Simulation summary

crystal & space group & case & theory & remark & result \\
\hline
α-germanium selenide & Pnma & Mo in an interstitial position & DD-RSH-CAM & this charge state isn't settled & nearest-neighbor Mo-Se distance (charge state +3) 2.54 Å; nearest-neighbor Mo-Ge distance (charge state +1) 2.51 Å; nearest-neighbor Mo-Ge distance (charge state 0) 2.54 Å; nearest-neighbor Mo-Se distance (charge state -3) 2.51 Å \\
monoclinic arsenic triselenide & P21/c & Mo in an interstitial position & HSE06 & - & nearest-neighbor Mo-Se distance (charge state +3) 2.56 Å; nearest-neighbor Mo-Se distance (charge state +2) 2.57 Å; nearest-neighbor Mo-Se distance (charge state 0) 2.45 Å; nearest-neighbor Mo-Se distance (charge state -1) 2.43 Å; nearest-neighbor Mo-Se distance (charge state -2) 2.50 Å \\